## In₂GaBSb₄ [Pmm2], neutral Ga on the In site, 32-atom cell, from the pure elements
PET-OMat-S (machine-learned potential) results
defect formation energy: -0.18 eV

## Fe2Ge [P-62m]
r2SCAN+rVV10 results
remark: doubtful: the cell's symmetry or starting geometry may have kept it from a lower structure
average DOS within approximately ±0.4 eV of the Fermi level: 0.534 states/eV per atom
degree of spin polarisation around E_F: -53.61 %
largest local magnetic moment (spin contribution): 2.669 μB

## Na₂AlGaP₂H₂ [Cm]
PBEsol+D3(BJ) results
calculated band gap: 1.92 eV

## Ru2AgCu3 [Amm2]
r²SCAN results
average DOS within approximately ±0.2 eV of the Fermi level: 1.066 states/eV per atom
shear modulus (VRH average): 40.96 GPa
Young's modulus E in the Hill approximation: 114.5 GPa
ν (Hill average): 0.398
longitudinal wave speed c_L in a polycrystal: 4.831 km/s
aggregate shear-wave velocity V_S: 1.989 km/s

## NbW2MoS8 [Pmm2], neutral Nb interstitial, 24-atom cell, from the pure elements
rSCAN results
remark: doubtful: it includes the strain energy of another functional's geometry
defect formation energy: 0.12 eV

## Rh6CuAl5 [C2/m], neutral Cu-on-Rh antisite (next to 6 Al and 2 Cu), 36-atom cell
LDA results
average DOS within approximately ±0.4 eV of the Fermi level: 0.234 states/eV per atom

## Au₄Al [I4/m], (001) facet, 9.5 Å film
GGA-PBEsol results
surface energy: 1.36 J m-2

## Ca₂Ag [I4/mmm], (100) facet, 9.2 Å film
HISS results
electron work function: 3.11 eV